Within GGA-PBEsol, the (11-20) surface of In2AlPSb2 in P3m1 (8.7 Å film) is found to have a mean distance to the nearest neighbour of 2.598 Å, a distance between the film's outermost nuclei of 7.682 Å and a shortest distance between two atoms of 2.367 Å.
A (001)-oriented surface of periclase (MgO) (17.0 Å thick layer) was studied in GGA-PBE, where its mean distance to the nearest neighbour equals 2.119 Å, its distance between the film's outermost nuclei equals 14.93 Å and its shortest distance between two atoms equals 2.105 Å.
Within GGA-PBEsol, zinc-blende BN(110) (7.7 Å thick layer) is found to have a mean distance to the nearest neighbour of 1.510 Å, a distance between the film's outermost nuclei of 6.371 Å and a shortest distance between two atoms of 1.454 Å.
Within GGA-PBE, ordered InP0.5As0.5(11-20) in No. 160 (4.3 Å thick layer) is found to have a mean distance to the nearest neighbour of 2.549 Å, a distance between the film's outermost nuclei of 2.829 Å and a shortest distance between two atoms of 2.514 Å.
Within GGA-PBEsol, PdNiGeSi(010) in No. 31 (10.9 Å thick layer) is found to have a mean distance to the nearest neighbour of 2.372 Å, a distance between the film's outermost nuclei of 9.905 Å and a shortest distance between two atoms of 2.350 Å.
Within GGA-PBE, AgCuAu2Sn2(100) in No. 71 (6.1 Å thick layer) is found to have a mean distance to the nearest neighbour of 2.732 Å, a distance between the film's outermost nuclei of 4.016 Å and a shortest distance between two atoms of 2.653 Å.
A freestanding sheet of rhombohedral ZnIn2S4 (2 layers thick) was studied in PBE+D3(BJ), where its mean distance to the nearest neighbour equals 2.437 Å, its height between the outermost atoms equals 21.81 Å and its mean spacing of the layers equals 12.34 Å.
Within GGA-PBEsol, In2GaAs3(010) in No. 9 (6.3 Å thick layer) is found to have a mean distance to the nearest neighbour of 2.504 Å, a distance between the film's outermost nuclei of 4.781 Å and a shortest distance between two atoms of 2.433 Å.
A freestanding sheet of GeSb2SeTe3 in No. 160 (2 layers thick) was studied in rev-vdW-DF2, where its mean distance to the nearest neighbour equals 2.935 Å, its height between the outermost atoms equals 24.72 Å and its mean spacing of the layers equals 13.71 Å.
Within GGA-PBEsol, the (010) surface of IrCu2Al3 in Cmmm (12.5 Å film) is found to have a mean distance to the nearest neighbour of 2.563 Å, a distance between the film's outermost nuclei of 10.72 Å and a shortest distance between two atoms of 2.551 Å.
RuCoSi4(110) in No. 12 (10.7 Å thick layer) was studied in GGA-PBEsol, where its mean distance to the nearest neighbour equals 2.293 Å, its distance between the film's outermost nuclei equals 9.818 Å and its shortest distance between two atoms equals 2.188 Å.
CuPt-ordered In0.5Ga0.5As(11-20) (8.4 Å thick layer) was studied in GGA-PBE, where its mean distance to the nearest neighbour equals 2.524 Å, its distance between the film's outermost nuclei equals 7.160 Å and its shortest distance between two atoms equals 2.467 Å.
Within GGA-PBEsol, ZrWN2(11-20) in No. 187 (3.6 Å thick layer) is found to have a mean distance to the nearest neighbour of 2.037 Å, a distance between the film's outermost nuclei of 2.412 Å and a shortest distance between two atoms of 2.030 Å.
Within LDA, OsCoSb4(110) in No. 10 (5.6 Å thick layer) is found to have a mean distance to the nearest neighbour of 2.480 Å, a distance between the film's outermost nuclei of 3.287 Å and a shortest distance between two atoms of 2.445 Å.
Within GGA-PBEsol, a (10-10)-cut slab of Ag (around 7 angstroms thick, outermost silver swapped out for aluminum) is found to have a mean distance to the nearest neighbour of 2.717 Å, a height between the outermost atoms of 5.214 Å and a distance from a replaced site to the nearest atom of the rest of the film of 2.665 Å.
Sr2TiSnO6(100) in No. 87 (8.4 Å thick layer) was studied in GGA-PBEsol, where its mean distance to the nearest neighbour equals 2.036 Å, its distance between the film's outermost nuclei equals 7.785 Å and its shortest distance between two atoms equals 1.751 Å.
Within GGA-PBE, chalcopyrite CuGaSe2(110) (8.1 Å thick layer) is found to have a mean distance to the nearest neighbour of 2.389 Å, a distance between the film's outermost nuclei of 6.721 Å and a shortest distance between two atoms of 2.339 Å.
Within GGA-PBEsol, ordered TaAs0.5P0.5(100) in No. 44 (5.0 Å thick layer) is found to have a mean distance to the nearest neighbour of 2.475 Å, a distance between the film's outermost nuclei of 3.740 Å and a shortest distance between two atoms of 2.347 Å.
Within GGA-PBEsol, In2Al2N3P(010) in No. 8 (7.0 Å thick layer) is found to have a mean distance to the nearest neighbour of 1.962 Å, a distance between the film's outermost nuclei of 6.372 Å and a shortest distance between two atoms of 1.793 Å.
orthorhombic Sr2Si(010) in No. 62 (10.3 Å thick layer) was studied in GGA-PBE, where its mean distance to the nearest neighbour equals 3.115 Å, its distance between the film's outermost nuclei equals 8.502 Å and its shortest distance between two atoms equals 3.058 Å.
Within GGA-PBE, a (10-11)-cut slab of Mg (around 11 angstroms thick, outermost magnesium swapped out for zinc) is found to have a mean distance to the nearest neighbour of 2.989 Å, a height between the outermost atoms of 8.083 Å and a distance from a replaced site to the nearest atom of the rest of the film of 2.954 Å.
Within GGA-PBEsol, W3Re(0001) in No. 166 (3.6 Å thick layer) is found to have a mean distance to the nearest neighbour of 2.447 Å, a distance between the film's outermost nuclei of 2.391 Å and a shortest distance between two atoms of 2.320 Å.
In2GaAl3N6(10-10) in No. 157 (4.9 Å thick layer) was studied in GGA-PBE, where its mean distance to the nearest neighbour equals 1.901 Å, its distance between the film's outermost nuclei equals 3.287 Å and its shortest distance between two atoms equals 1.818 Å.
Cu4TiS4(001) in No. 121 (10.7 Å thick layer) was studied in GGA-PBE, where its mean distance to the nearest neighbour equals 2.299 Å, its distance between the film's outermost nuclei equals 8.130 Å and its shortest distance between two atoms equals 2.251 Å.